DFT results

SevenNet-0 (machine-learned potential) gives CaZnGa₂ [Cmcm] an atomic volume of 19.8 Å^3/atom. HSE06 predicts that Cs₂Na₂HgSb₂ [R3̄m] has a ΔEf of -0.43 eV per atom. MGGAC predicts that diantimony pentoxide [Fdd2] (+2% biaxial strain in the (001) plane) has a calculated minimum direct band gap of 1.828 eV. LDA predicts that NiAs-type scandium monotelluride (+2% uniaxial strain along [1-100], other dimensions held) has a lowest optical phonon frequency at Γ (imaginary shown as negative) of 121.0 cm^-1.